Calculated properties

## C-doped BP (F-43m, 6.7×10²⁰ cm⁻³, 1.56% of P sites substituted), neutral dopants in a periodic supercell, undoped r2SCAN lattice parameters, without SOC
LAK on r2SCAN geometries results
remark: not checked against measurements
no. of itinerant holes per dopant atom: 1

## wurtzite AlN (space group P63mc), Li on Al's site next to Ti on Al's site, charge +1, spin 1, about C1 symmetry, nucleus: Al with 4 N at 1.87 to 1.89 Å, 4.61 Å from the atom with the most spin
r2SCAN on HSE06 geometries results
remark: the ground state is unsure; the isotropic part lacks core polarization
²⁷Al Fermi contact coupling A_iso: -13.0 MHz
²⁷Al dipolar hyperfine coupling b (A∥ = a_iso + 2b): 0.52 MHz

## amorphous In-Ga mixed oxide with a molar In-to-Ga ratio of 1:2, O atom (bonded to 2 In and 2 Ga; 2.89 Å from the defect) at interstitial H (charge +1; as a hydroxyl; nearest metals Ga at 2.3 Å, In at 2.4 Å, In at 2.6 Å, Ga at 2.7 Å and In at 2.9 Å)
LAK on r2SCAN geometries results
remark: such values missed their lab check; a learned potential made the glass
¹⁷O C_Q: 2.12 MHz

## gaseous GeEtCl3, name: trichloro(ethyl)germane
binary-encounter-Bethe (BEB) theory on G0W0 levels//ωB97X-D3(BJ) results
remark: not checked against measurements
total ionization cross section at an incident electron energy of 100 eV: 18.1 Å²
total ionization cross section at an incident electron energy of 200 eV: 13.9 Å²
total ionization cross section at an incident electron energy of 500 eV: 7.96 Å²
total ionization cross section at an incident electron energy of 1000 eV: 4.76 Å²

## Ga2O3 with an amorphous structure, Ga atom (neighbours O at 1.84, 1.84, 1.92, 1.94 and 2.10 Å; nearest metal Ga at 2.91 Å; 4.92 Å from the defect) at an O vacancy holding one H (charge 0; as H on metal; the missing O was bonded to 3 Ga; nearest metals Ga at 1.9 Å, Ga at 2.1 Å, Ga at 2.3 Å, Ga at 3.1 Å and Ga at 3.1 Å)
HSE06 on r2SCAN geometries results
remark: a learned potential made the glass; this form is never the stable one in HSE06
s contribution to the local spin moment in the PAW sphere: 0.008 electrons
p-orbital spin population in the atom's PAW sphere: 0.007 electrons
d-orbital spin population in the atom's PAW sphere: 0.002 electrons

## Ta on Si sites at the (211) twin boundary in C11b MoSi2, solute coverage of one atom per 0.85 nm²
PBEsol results
remark: not checked against measurements
energy change on moving the solute from a substitutional site in bulk MoSi2 to the most stable segregation site: -2.66 eV

## HBr adsorbed on hydroxylated MgO(111) having 13.1 bridging OH/nm², adsorbed as the whole molecule, 1.09 per square nanometre
r2SCAN+rVV10 results
remark: at best metastable, as a reacted form is lower in r2SCAN+rVV10
total Bader charge summed over the adsorbate atoms, net of nuclear charge: 0.00 e
adsorption-induced vacuum level shift: -0.22 eV

## amorphous In-Ga-Zn-O (In:Ga:Zn = 1:1:4), Zn atom (bonded to 4 O; 3.11 Å from the defect) at an O vacancy holding one H (charge +1; as H on metal; the missing O was bonded to 1 Ga and 2 Zn; nearest metals Ga at 1.8 Å, Zn at 2.1 Å, Zn at 2.8 Å, Zn at 3.2 Å and Zn at 3.3 Å)
r2SCAN results
remark: such values missed their lab check; a learned potential made the glass
⁶⁷Zn NMR quadrupolar coupling parameter C_Q: 43.4 MHz
EFG asymmetry parameter η: 0.10

## reaction Ni(tmeda)Cl2* → Ni(CH3N(CH2)CH2CH2N(CH3)CH3)Cl2* + H* on Ni/Si-terminated NiSi(111) precovered with 2.6 H per nm², 1.54 nm² cell, tmeda: tetramethylethylenediamine
harmonic transition-state theory on RPBE//rev-vdW-DF2 results
remark: only an estimate, as no saddle converged; may be too fast, as any rise to the separated fragments isn't counted; may be bound too weakly, as this method favours another spin
base-10 logarithm of the reaction probability per incident gas molecule at 300 °C, if not blocked by the layer: -23.7

## amorphous In-Ga-Zn-O (In:Ga:Zn = 5:1:3), In atom (bonded to 6 O at 2.10 to 2.40 Å), defect-free, melt-quenched sample 5
LAK on r2SCAN geometries results
remark: such values missed their lab check, which had only other elements; a learned potential made the glass
nuclear quadrupole interaction constant C_Q(¹¹⁵In): -84 MHz

## niobium(III) nitride (space group P-6m2, #187), Fe impurity, Δμi ≤ 0 and vacancy E_f ≥ 0 as the only bounds on the rich limits, no limits from other compounds
RPBE on r2SCAN geometries results
remark: the same calculation in r2SCAN missed its lab check
Q (V_Nb mechanism, equilibrium, Nb-rich, from the most stable site): 5.24 eV
equilibrium activation energy for diffusion by the N vacancy mechanism, relative to its most stable site (Nb-rich limit): 6.08 eV
equilibrium activation energy for diffusion by the Nb vacancy mechanism, relative to its most stable site (N-rich limit): 3.33 eV
Q (V_N mechanism, equilibrium, N-rich, from the most stable site): 11.81 eV

## α-cristobalite SiO2(101) surface with 4.9 single silanol groups per nm², band of the antisymmetric deformation of CH3 bonded to O (6 modes per cell) at the reacting site after the step O-H* + Si(nPr)(OMe)3 → O-Si(OMe)3* + C3H8, computational cell 1.6 nm² in area
PBEsol results
remark: not checked against measurements; the product may have lower forms; rough, from few k-points
in-plane IR intensity per cell (x + y): 49 km/mol

## AlN2Ti (space group I4_1/amd, #141), Bi-for-Ti substitution (Bi(Ti)), chemically ordered alloy
RPBE on r2SCAN geometries results
remark: not checked against measurements
Bi impurity formation energy, referenced to bulk Bi and bulk Ti: 9.21 eV

## AlCTa2 (space group P6_3/mmc, #194), Mn(i) migration
optB86b-vdW on r2SCAN geometries results
Mn magnetic moment in the lowest-energy configuration: 1.59 μ_B

## a-Al2O3/a-InGaZnO4 stack, O vacancy with added 2 H (charge +2; 6.8 Å into the amorphous InGaZnO4 from the interface; nearest its centre are H at 0.5 Å, In at 1.8 Å and H at 1.9 Å) in a stack
PBEsol on HSE06 geometries results
remark: atoms' shifts narrowly missed their lab check; one small model of the interface; includes a wider rearrangement of the stack; atoms move off their sites
initial-state O 1s BE with the defect minus that without it, for one atom 3.7 Å from the defect center: 1.01 eV
initial-state O 1s BE with the defect minus that without it, for one atom 3.8 Å from the defect center: 0.39 eV
initial-state In 3d BE with the defect minus that without it, for one atom 3.8 Å from the defect center: 0.59 eV
initial-state O 1s BE with the defect minus that without it, for one atom 4.0 Å from the defect center: 0.44 eV
initial-state In 3d BE with the defect minus that without it, for one atom 4.3 Å from the defect center: 0.43 eV
initial-state Ga 2p BE with the defect minus that without it, for one atom 4.4 Å from the defect center: 0.61 eV

## CH3CH(CH3)CH3* on Al/Cu-terminated θ-CuAl2(101)
optB88-vdW//rev-vdW-DF2 results
remark: the same calculation in rev-vdW-DF2 missed its lab check on binding energies
adsorption free energy in the harmonic approximation at 200 °C and 10 Pa: 0.66 eV
adsorption free energy in the harmonic approximation at 300 °C and 10 Pa: 0.87 eV
adsorption free energy in the harmonic approximation at 400 °C and 10 Pa: 1.08 eV